Calculated properties

At the r2SCAN meta-GGA level, an O vacancy with one extra F atom near the interface between (001)-oriented bixbyite In2O3 and an amorphous Al2O3 overlayer (2.4 Å deep in bixbyite-phase In2O3, relative to interface 1) (remark: one site in one model; not checked against measurements) shows a ΔE_pass (vs. molecular F2, EF at bixbyite In2O3 midgap, negative if exothermic) of -4.00 eV and a passivation reaction energy (negative if exothermic) from HF, releasing 1/2 H2 (Fermi level at mid-gap of bixbyite In2O3) of -1.19 eV. At the r2SCAN meta-GGA level, O vacancy with 2 added F atoms near the amorphous Al2O3/amorphous InGaZnO4 interface (at a depth of 2.0 Å in amorphous Al2O3 from interface 1) (remark: one site in one model; a lower structure may be missing; not checked against measurements) shows a ΔE of the passivation reaction with F2 molecules as reference, EF = midgap of a-InGaZnO4 (ΔE < 0 exothermic) of -6.68 eV and a passivation reaction energy using 2 HF as the source and giving off H2 (negative for exothermic), with EF at mid-gap of amorphous InGaZnO4 of -1.04 eV.